First-principles data

trigonal CsHgGaF<sub>6</sub> (space group P312), shear strain of +4.5% between the [11-20] and [1-100] directions by GLLB-SC => m<sub>e</sub>* 1.11 mₑ
tetragonal Li<sub>3</sub>BiO<sub>4</sub> (space group I-42m) by r2SCAN => m<sub>e</sub>* 0.53 mₑ
Cs4CdIn2Cl12 (space group R-3m) by HSE06 => m<sub>e</sub>* 0.37 mₑ
C8H12N4 (space group P-1) by SCAN+rVV10 => m<sub>e</sub>* 3.68 mₑ
andalusite (Al<sub>2</sub>SiO<sub>5</sub>), shear strain of +1.8% between the [100] and [001] directions by optPBE-vdW (remark: doubtful: the differences between the cells may be largely numerical noise or rounding) => m<sub>e</sub>* 0.47 mₑ
trigonal AlPGeS (space group P3m1) by r2SCAN+D3(BJ) => m<sub>e</sub>* 0.49 mₑ
orthorhombic C<sub>6</sub>H<sub>3</sub>I<sub>3</sub> (space group P2<sub>1</sub>2<sub>1</sub>2<sub>1</sub>), at a pressure of 4.5 GPa by r2SCAN => m<sub>e</sub>* 1.10 mₑ
monoclinic Ga<sub>2</sub>Al<sub>4</sub>P<sub>5</sub>As (space group Cm), (001) biaxial strain, ε = +2% by LDA => m<sub>e</sub>* 0.36 mₑ
ScSbSe3 (space group P21/m), +1.6% biaxial strain in the (001) plane by r2SCAN+D3(BJ) => m<sub>e</sub>* 0.71 mₑ
triclinic IFCl<sub>2</sub> (space group P-1) by rVV10 => m<sub>e</sub>* 0.69 mₑ
trigonal AlGaN<sub>2</sub> (space group P3m1), +1.2% [11-20] uniaxial strain by PBEsol => m<sub>e</sub>* 0.23 mₑ
monoclinic Ag<sub>3</sub>P<sub>11</sub> (space group Cm), under biaxial strain of -4.5% in the (001) plane, other dimensions fixed by r2SCAN => m<sub>e</sub>* 0.44 mₑ